Simulation summary

KCuSe₂ in Pmmm; r2SCAN meta-GGA; net magnetic moment μ 0.0 Bohr magnetons per atom